First-principles data

compound & space group & functional & average volume per atom [Å³ per atom] \\
\hline
PdAu2Cu9 & P-3m1 & r2SCAN & 13 \\
orthorhombic Ge$_2$Se$_3$S & #42 & PET-OMAD-S (machine-learned potential) & 21 \\